Li4Pd3 in I4/mmm was studied in vdW-DF-cx, where its energy of formation equals -0.3 eV/atom.
Within r²SCAN, Ta2Ni9Cu in P4/mmm is found to have an energy of formation of -0.2 eV/atom.
Within r²SCAN, Ca5Si2N6 in C2/c is found to have an energy of formation of -1.3 eV/atom.
In the lab, K2ZrSi3O9 (P63/m) shows a formation enthalpy of -4569.9 kJ/mol (wadeite, 298 K, drop-solution calorimetry). wadeite (K2ZrSi3O9) was studied in r²SCAN, where its energy of formation equals -3.1 eV/atom.
Within r²SCAN, V2SnC MAX phase is found to have an energy of formation of -0.4 eV/atom.
N3SO2F in P212121 was studied in r2SCAN+rVV10, where its energy of formation equals -0.5 eV/atom.
M-LiTa3O8 was studied in HSE, where its energy of formation equals -2.9 eV/atom.
Within r2SCAN+U, Ba2CaCoCr2F14 in C2/c is found to have an energy of formation of -3.5 eV/atom.
Ca2ZrO4 in Pbam was studied in r²SCAN, where its energy of formation equals -3.5 eV/atom.
Ti4C3S in P63/mmc was studied in r2SCAN+rVV10, where its energy of formation equals -1.2 eV/atom.
Ba3Pd2Hg3 in Cmcm was studied in r²SCAN, where its energy of formation equals -0.6 eV/atom.
KSn4S8 in C2/m was studied in r2SCAN+rVV10, where its energy of formation equals -0.6 eV/atom.
Within r²SCAN, L10 MnPd in P4/mmm is found to have an energy of formation of -0.5 eV/atom.
Y3N2 in R-3m was studied in r²SCAN, where its energy of formation equals -1.5 eV/atom.
Within OFR2, Fe13Ge3 in Pm-3m is found to have an energy of formation of -0.1 eV/atom.
Pd4Cu5Al in P-1 was studied in r²SCAN, where its energy of formation equals -0.3 eV/atom.
TiTa3N4 in Pm-3m was studied in r²SCAN, where its energy of formation equals -1.2 eV/atom.
MnFeGa in P63/mmc was studied in r²SCAN, where its energy of formation equals -0.1 eV/atom.
Within PBE0, X2-Sc2SiO5 in C2/c is found to have an energy of formation of -3.5 eV/atom.
Ba3ZnTiWO9 in P63mc was studied in r2SCANh, where its energy of formation equals -2.9 eV/atom.
Within r²SCAN, Sc3HgN in Pm-3m is found to have an energy of formation of -1.2 eV/atom.
LuAlB4 in Pbam was studied in r²SCAN, where its energy of formation equals -0.5 eV/atom.
LuRu2Si2 in I4/mmm was studied in r²SCAN, where its energy of formation equals -0.9 eV/atom.
Within r2SCAN+rVV10, HfGeTe3 in Pnma is found to have an energy of formation of -0.6 eV/atom.
Within r²SCAN, Mn5Sn7 in I4mm is found to have an energy of formation of 0.0 eV/atom.
Ga4As3P in P-43m was studied in r2SCAN+rVV10, where its energy of formation equals -0.5 eV/atom.
Ga3AlP4 in I-42m was studied in r2SCAN+rVV10, where its energy of formation equals -0.6 eV/atom.
MgIn8 in I4/mmm was studied in rev-vdW-DF2, where its energy of formation equals 0.0 eV/atom.
Within r²SCAN, Mn2Co3Si in P-3m1 is found to have an energy of formation of -0.4 eV/atom.
Within HSE, Mg3CdO4 in Cmmm is found to have an energy of formation of -2.3 eV/atom.
Hf4CuSi4 in C2/m was studied in r²SCAN, where its energy of formation equals -0.8 eV/atom.
ScZrRu2 in Fm-3m was studied in r²SCAN, where its energy of formation equals -0.7 eV/atom.